Calculations on AuInSe₂ (P4̄2₁m) with r2SCAN yield a mean electronic permittivity of 7.50, a mean static permittivity of 11.2, a mean polar phonon of 14 meV and a mean phonon of 15 meV.
Calculations on InGa₂Sb₃ (Cc) with r2SCAN+rVV10 and r2SCAN yield a mean electronic permittivity of 15.69.
With r2SCAN, we obtain for Na₃AlP₂ (Ibam) a mean electronic permittivity of 5.70, a mean static permittivity of 15.2, a mean polar phonon of 26 meV and a mean phonon of 25 meV.
Calculations on Ag₂CdSiTe₄ (I4̄2m) with r2SCAN+rVV10 and r2SCAN yield a mean electronic permittivity of 9.36.
With r2SCAN, we obtain for TaFeRuAl (F4̄3m) a mean electronic permittivity of 27.93.
Calculations on BaSrCaMgSi₂O₈ (P3m1) with r2SCAN yield a mean electronic permittivity of 3.16.
Calculations on As2Se2S (R3m) with r2SCAN+rVV10 and r2SCAN yield a mean electronic permittivity of 24.58.
Calculations on Ca8PtN4 (F-43m) with r2SCAN yield a mean electronic permittivity of 12.17.
Calculations on MgNb₄O₁₀ (P1) with r2SCAN yield a mean electronic permittivity of 8.60.
Calculations on KSn₂I₅ (I4/mcm) with r2SCAN+rVV10 and r2SCAN yield a mean electronic permittivity of 6.05.
With r2SCAN+rVV10 and r2SCAN, we obtain for In₃AsSe₃ (Cm) a mean electronic permittivity of 7.97.